First-principles data

Task: estimate the GW (G0W0@PBEsol) result for a neutral Se vacancy (V(Se)) (site 3 of 6) in Rb2Si2Se5 [C2/c] (36-atom cell).
Answer: computed widest gap in the density of states around EF 3.825 eV and computed electronic gap between occupied and empty levels 3.825 eV